DFT results

hydroxylated m-ZrO$_2$($\bar{1}$11) slab with 4.5 bridge-bonded OH per nm² of surface, Si atom (in C4H13N2Si; bonded to H and 2 N, and to O of the surface) of the adsorbed product of the step O-H* + SiH(NMe2)3 → O-SiH(NMe2)2* + HNMe2, adsorbed at an areal density of 0.75/nm² | PBEsol ΔSCF on r2SCAN+rVV10 geometries (remark: not checked against measurements; the product may have lower forms) | ΔE$_B$(Si 2p3/2) vs. gas-phase SiH(NMe2)3 Si bonded to H and 3 N -0.17 eV
hydroxylated monoclinic HfO2(-111), with 2.3 terminal OH and 2.3 bridging OH per nm², Si atom (bonded to 2 H, and to O and Hf of the surface) of intact adsorbed SiH2, coverage 0.76 per nm² | HSE06 ΔSCF on r2SCAN+rVV10 geometries (remark: not checked against measurements) | silicon 2p3/2 core-electron binding energy shift (ΔCEBE) from Si bonded to 2 H in gaseous SiH$_2$ -3.32 eV